According to r2SCAN+rVV10, BiTe (Fm-3m) has a calculated energy band gap of 0.00 eV. At the PBEsol level, the La-Au compound La2Au (Pnma, orthorhombic) shows a cell volume per atom of 28.9 A^3/atom. According to r2SCAN, the (001) surface of BeAl2SnN4 (Cm) (remark: may be polar) has a specific surface energy of 2.00 J/m^2. At the r2SCAN level, the (0001) surface of WNi6Sn (P-3m1) (remark: on (0001), nearest to Ni) shows a kinetic barrier to dissociative adsorption of H2 gas with the r2SCAN meta-GGA of 0.12 eV. According to r2SCAN+rVV10, CaSn2Bi (Cmcm) has a magnetic moment per atom of 0.00 Bohr magnetons per atom. At the r2SCAN level, VGeSi (P4/nmm, tetragonal) shows a mass per unit volume of 5.78 g/cc, a signed distance to the hull of all other phases (positive above) of 144 meV/atom, an E_coh of 4.62 eV/atom and a total density of states (TDOS) at EF of 0.45 per eV per atom. According to r2SCAN, a dilute Cu solute in Fe7Co (Im-3m) has a dissolution energy of copper of 0.33 eV, a solution energy of Cu at the solubility limit of 0.33 eV, a Cu-induced volume change per dopant atom of 1.8 Å³ and a heat of solution at saturation minus that from the element of 0.00 eV. According to HSE06, Li2MgZr2N4 (R-3m) has a calculated energy band gap of 2.40 eV. According to r2SCAN+rVV10, GeTa2Te4 (Pnnm, orthorhombic) has a magnetic moment per atom of 0.00 Bohr magnetons per atom. At the r2SCAN+rVV10 level, the Cs-Au-In compound CsAuIn4 (P4/nmm, tetragonal) shows a G of 11 GPa and an E-modulus of 28 GPa. According to r2SCAN+U, Ba3HgMn4(SO4)8 (P1) has a largest site-resolved magnetic moment of 4.29 μB and a magnetic polarization J of 0.17 T. At the HSE06 level, K2Ag8MnAl5F28 (P4/m, tetragonal) shows a calculated energy band gap of 3.10 eV. According to r2SCAN, a (0001)-oriented surface of scandium titanium germanide (Sc3Ti2Ge3) (P63/mcm, hexagonal) has a molecular CH4 adsorption energy (DFT, r2SCAN) of -0.36 eV. At the r2SCAN+U level, rubidium titanium chloride (Rb2TiCl4) (C2/c, monoclinic) (remark: the magnetic order is undecided) shows a magnetic moment per atom of 0.00 Bohr magnetons per atom. At the r2SCAN+rVV10 level, BaSr2Si3N6 (P21/c, monoclinic) shows an enthalpy of formation of -1.45 eV/atom. According to r2SCAN, a neutral vacant Ga site in indium gallium nitride (InGaN2) (Pna21, orthorhombic) (remark: unsure) has a total magnetic moment change ΔM upon vacancy formation of 0.00 μB. At the r2SCAN level, praseodymium ruthenium silicide (PrRuSi) (P4/nmm, tetragonal) shows a mass per unit volume of 7.11 g/cc, a signed distance to the hull of all other phases (positive above) of -35 meV/atom and a total density of states (TDOS) at EF of 0.65 per eV per atom. According to HSE06, AsS3 (I213, cubic) has a calculated energy band gap of 3.10 eV. At the r2SCAN+D4 level, a (0001)-oriented surface of scandium bromide (ScBr2) (P-3m1, trigonal) shows a specific surface energy of 0.10 J/m^2. According to RPBE, a (100)-oriented surface of strontium cobalt germanide (SrCoGe3) (I4mm, tetragonal) has an adsorption energy of atomic hydrogen at the GGA-RPBE level of -0.19 eV. At the the study of a defect (r2SCAN, against HSE06's band edges, with one trapped carrier's self-interaction removed) level, a Ca substitutional on La in La2TeO6 (P212121, orthorhombic) shows an acceptor-related emission peak energy of 2.46 eV and an E_f(defect) at EF = (EV + EC)/2 for the most favorable chemical potentials of 0.31 eV. According to r2SCAN, potassium copper platinum sulfide (KCuPtS3) (C2/m, monoclinic) has a bulk modulus K of 57 GPa. At the r2SCAN level, the (101) surface of Bi2TeO6 (P212121) shows a specific surface energy of 0.54 J/m^2. At the r2SCAN+rVV10 level, Rb6C32Te9 (Pmm2, orthorhombic) shows an enthalpy of formation of -0.24 eV/atom. At the the study of a defect (r2SCAN, against HSE06's band edges) level, a P substitutional on S in Ag2CdSiS4 (I-42m, tetragonal) shows an E_f(defect) at EF = (EV + EC)/2 for the most favorable chemical potentials of 1.24 eV. At the r2SCAN level, Pt4Bi3Sb5 (P-1) shows a cell volume per atom of 24.4 A^3/atom. According to r2SCAN+rVV10, AuGa6Br6Cl5 (P1, triclinic) has a calculated direct gap Eg^dir of 2.72 eV. According to r2SCAN, the W-Rh-Zn compound WRh4Zn3 (P4/mmm, tetragonal) has an enthalpy of formation of -0.41 eV/atom. According to r2SCAN, a neutral vacant Cu site in copper nickel aluminum sulfide (Cu2NiAlS4) (I-4, tetragonal) has a total magnetic moment change ΔM upon vacancy formation of 0.04 μB. At the DD-r2SCANH with spin-orbit coupling level, magnesium zirconium sulfide (MgZrS3) (R-3, rhombohedral) shows an Eg^dir − Eg (DD-r2SCANH) of 0.40 eV. At the r2SCAN+rVV10 level, rubidium zirconium oxide (Rb4Zr5O12) (R-3, rhombohedral) shows a mass per unit volume of 4.81 g/cc and an E_coh of 6.37 eV/atom. At the r2SCAN+rVV10, against HSE06's band edges level, P on S's site in Li2Mg2Hg3Al2S9 (P1) shows a donor CTL below the CB minimum of 1.79 eV, an acceptor ionization energy ΔEA from the valence band edge of 1.09 eV, a deepest defect transition level, from the nearer of the VBM and CBM of 1.09 eV, an acceptor-related emission peak energy of 1.39 eV and a classical barrier for nonradiative carrier capture of 1.06 eV.